Calculated properties

Crystal	Space group	System	Functional	Work function Φ [eV]
LiCa4AuSi2	I4/mcm	(211) surface	DFT-r2SCAN	2.56
LiTi₂Te₄	No. 166	(101̄4) surface	r²SCAN+rVV10	4.99
Mn₂Fe₃	No. 67	(110) surface	DFT-r2SCAN	3.83
Mn₃Cu₂	No. 139	(102) surface	DFT-r2SCAN	3.90
NbFe₂AlC₂	No. 194	(101̄2) surface, no spin	DFT-PBEsol	4.27
Zr₃Co	No. 63	(001) surface, no spin	DFT-PBEsol	3.03
AlTiMo₃N₆	No. 182	(0001) surface	DFT-PBEsol	3.54
YFe₂B₂	No. 139	(001) surface	DFT-PBEsol	1.74